Computed values

## YCoSi2 in Cmcm
DFT-r2SCAN results
calculated bandgap: 0.00 eV

## BKO₄Si in I4̄
DD-r2SCANH results
calculated bandgap: 9.59 eV

## NaClO₄·H₂O in C2/c
DD-r2SCANH results
calculated bandgap: 11.07 eV

## tantalum osmium iridium silicide (Ta₂OsIrSi₂) in Pmc2₁
DFT-PBE results
calculated bandgap: 0.00 eV

## Ag₂BCsS₃ in Pmmn
DFT-HSE06 results
calculated bandgap: 2.13 eV

## cesium thallium niobium telluride (Cs₂TlNbTe₄) in I4̄2m
DFT-HSE06 results
calculated bandgap: 1.93 eV

## copper zinc chloride (Cu₂ZnCl₄) in I4̄2m
DFT-HSE06 results
calculated bandgap: 3.19 eV

## potassium lanthanum titanium oxide (KLaTi₂O₆) in P4/mmm
r2SCAN+U results
calculated bandgap: 2.44 eV

## As₂S₁₁Si₄ in Amm2
DFT-HSE06 results
calculated bandgap: 3.12 eV

## lithium cadmium silicide (Li₂CdSi) in Pmma
DFT-r2SCAN results
calculated bandgap: 0.00 eV

## stannous chloride in Cm
r2SCAN+rVV10 results
calculated bandgap: 3.19 eV
experimental value: SnCl2 (Pnma): band gap = 3.9 eV

## thulium orthoferrite in Pnma
DFT-HSE06 results
remark: 4f levels left out
calculated bandgap: 3.67 eV